DFT results

formula & symmetry & system & functional & remark & result \\
\hline
Nb5MoPt2 & P-4m2 & - & SevenNet-0 (machine-learned potential) & - & transverse elastic wave velocity in the polycrystal 1.987 km s⁻¹; Debye temperature from elastic constants 258.8 K \\
Ta4Os3Ru & C2 & - & DFT (r2SCAN) & - & electronic DOS in a window of about ±0.4 eV centered on the Fermi energy 0.591 states/eV per atom; ΔE_mix vs. Imma TaRu and Imma TaOs -5.073 meV per atom \\
HfZr2S6 & P-31m & nanosheet, 1-layer & HSE06+D3 & - & energy of cleavage 0.24 J m⁻² \\
beta-plumbous oxide & Pbcm & Ta substitutional on Pb, 1/16 substitution & rVV10 & - & computed gap between the highest occupied and lowest unoccupied levels 0.000 eV \\
Sc4GeBiTe2 & P2/m & - & r²SCAN+SOC & - & ΔHf -1.14 eV per atom \\
InAlO3 & R3c & (11-20) surface, 7.7 Å film & GW (G₀W₀@r²SCAN) & - & computed bandgap 4.18 eV \\
MgLa3Pt2AuIn2 & Amm2 & - & DFT (PBEsol) & - & electronic DOS in a window of about ±0.2 eV centered on the Fermi energy 0.686 states/eV per atom; modulus of rigidity (Hill average) 29.39 GPa; Young's modulus E in the Hill approximation 79.15 GPa; Poisson's ratio (Hill) 0.347; vL (polycrystal) 3.557 km s⁻¹; transverse elastic wave velocity in the polycrystal 1.723 km s⁻¹ \\
Sr3SnGe2F18 & R32 & - & BLYP+D3(BJ) & doubtful: it includes the strain energy of another functional's geometry & ΔE_mix vs. P312 SrSnF6 and P312 SrGeF6 -4.073 meV per atom \\